{"compound": "triclinic GeNiRuSi", "space_group": "P1, #1", "system": "superlattice with 2/2 periodicity", "method": "PBE", "mean separation ⟨d⟩ between nickel and its 13 closest neighbors [Å]": 2.686}